Simulation summary

r2SCAN+rVV10 + harmonic transition-state theory on rescaled r2SCAN geometries and vibrations predicts that diffusion of interstitial sulfur in orthorhombic TiSi<sub>2</sub> (space group Fddd, No. 70) (at rest S takes a site of Si and pushes that atom out, with a the shortest axis and c the longest, in the fastest direction, along [001], under 1 bar each of H2S and H2, as if the solution stayed dilute and no compound formed) (remark: not checked against measurements) has a log10 permeability in atoms/(m·s) at 100 °C of -27.6, a log10 permeability in atoms/(m·s) at 400 °C of -6.3 and a log10 permeability in atoms/(m·s) at 800 °C of 3.6.
r2SCAN+rVV10 + harmonic transition-state theory on rescaled r2SCAN geometries and vibrations predicts that H migration by the interstitial mechanism in PtAl2 (space group Fm-3m) (no tunneling, under 1 bar of H2, as if the solution stayed dilute and no compound formed) (remark: not checked against measurements; the saddle has a very soft mode, so its vibrations are rough) has a log10 permeability in atoms/(m·s) at 100 °C of 8.2, a log10 permeability in atoms/(m·s) at 400 °C of 13.4 and a log10 permeability in atoms/(m·s) at 800 °C of 15.8.
PBEsol + harmonic transition-state theory on rescaled r2SCAN geometries and vibrations predicts that diffusion of interstitial phosphorus in cubic RuAl (space group Pm-3m, No. 221) (under 1 bar each of PH3 and H2, as if the solution stayed dilute and no compound formed) (remark: not checked against measurements) has a log10 permeability in atoms/(m·s) at 100 °C of -17.0, a log10 permeability in atoms/(m·s) at 400 °C of 0.8 and a log10 permeability in atoms/(m·s) at 800 °C of 9.2.
r2SCAN+rVV10 + harmonic transition-state theory on rescaled r2SCAN geometries and vibrations gives diffusion of interstitial oxygen in orthorhombic RhSi (space group Pnma, No. 62) (in the fastest direction, along [010], under 1 bar of O2, as if the solution stayed dilute and no compound formed) (remark: not checked against measurements; rough, as the barrier is comparable to kT) a log10 permeability in atoms/(m·s) at 100 °C of 12.9, a log10 permeability in atoms/(m·s) at 400 °C of 15.0 and a log10 permeability in atoms/(m·s) at 800 °C of 16.0.
r2SCAN + harmonic transition-state theory gives F migration by the interstitial mechanism in TiAl3 (space group I4/mmm) (in the fastest direction, within the (001) plane, under 1 bar each of HF and H2, as if the solution stayed dilute and no compound formed) (remark: not checked against measurements) a log10 permeability in atoms/(m·s) at 100 °C of -2.7, a log10 permeability in atoms/(m·s) at 400 °C of 6.3 and a log10 permeability in atoms/(m·s) at 800 °C of 10.6.
r2SCAN + harmonic transition-state theory predicts that F migration by the interstitial mechanism in Ta (space group Im-3m) (under 1 bar of F2, as if the solution stayed dilute and no compound formed) (remark: not checked against measurements; beyond the dilute limit, so only a formal value) has a log10 permeability in atoms/(m·s) at 100 °C of 36.0, a log10 permeability in atoms/(m·s) at 400 °C of 28.0 and a log10 permeability in atoms/(m·s) at 800 °C of 24.3.
r2SCAN + harmonic transition-state theory gives diffusion of interstitial carbon in cubic Pt (space group Fm-3m, No. 225) (under 1 bar each of CH4 and H2, as if the solution stayed dilute and no compound formed) (remark: this method missed its lab check on diffusivities; run without spin, though r2SCAN would give the crystal moments) a log10 permeability in atoms/(m·s) at 100 °C of -22.2, a log10 permeability in atoms/(m·s) at 400 °C of 0.1 and a log10 permeability in atoms/(m·s) at 800 °C of 10.7.
PBEsol + harmonic transition-state theory on rescaled r2SCAN geometries and vibrations predicts that diffusion of interstitial oxygen in hexagonal Zr (space group P6<sub>3</sub>/mmc, No. 194) (in the fastest direction, nearly isotropic, under 1 bar of O2, as if the solution stayed dilute and no compound formed) (remark: the same calculation in r2SCAN missed its lab check on diffusivities; beyond the dilute limit, so only a formal value) has a log10 permeability in atoms/(m·s) at 100 °C of 68.7, a log10 permeability in atoms/(m·s) at 400 °C of 46.1 and a log10 permeability in atoms/(m·s) at 800 °C of 35.7.
PBEsol + harmonic transition-state theory on rescaled r2SCAN geometries and vibrations predicts that diffusion of interstitial oxygen in hexagonal Ru (space group P6<sub>3</sub>/mmc, No. 194) (in the fastest direction, along [001], under 1 bar each of H2O and H2, as if the solution stayed dilute and no compound formed) (remark: the same calculation in r2SCAN missed its lab check on diffusivities; reaching this path from the most stable site may cost more) has a log10 permeability in atoms/(m·s) at 100 °C of -44.6, a log10 permeability in atoms/(m·s) at 400 °C of -15.7 and a log10 permeability in atoms/(m·s) at 800 °C of -2.2.
RPBE + harmonic transition-state theory on rescaled r2SCAN geometries and vibrations predicts that F migration by the interstitial mechanism in TaN (space group P-62m) (on the way F takes a site of N and pushes that atom out, in the fastest direction, along [001], under 1 bar of F2, as if the solution stayed dilute and no compound formed) (remark: not checked against measurements; a lower path may have been missed; beyond the dilute limit, so only a formal value) has a log10 permeability in atoms/(m·s) at 100 °C of -32.6.
r2SCAN + harmonic transition-state theory predicts that diffusion of interstitial oxygen in trigonal Ni<sub>2</sub>Al<sub>3</sub> (space group P-3m1, No. 164) (in the fastest direction, within the (001) plane, under 1 bar of O2, as if the solution stayed dilute and no compound formed) (remark: not checked against measurements; a lower path may have been missed; reaching this path from the most stable site may cost more; beyond the dilute limit, so only a formal value) has a log10 permeability in atoms/(m·s) at 100 °C of 40.0, a log10 permeability in atoms/(m·s) at 400 °C of 29.9 and a log10 permeability in atoms/(m·s) at 800 °C of 25.2.
RPBE + harmonic transition-state theory on rescaled r2SCAN geometries and vibrations predicts that diffusion of interstitial sulfur in cubic RuSi (space group Pm-3m, No. 221) (under 1 bar of S2, as if the solution stayed dilute and no compound formed) (remark: not checked against measurements; the small cell strains the interstitial, raising its energy; the small cell strains the saddle, raising its energy) has a log10 permeability in atoms/(m·s) at 100 °C of -74.6, a log10 permeability in atoms/(m·s) at 400 °C of -33.6 and a log10 permeability in atoms/(m·s) at 800 °C of -14.5.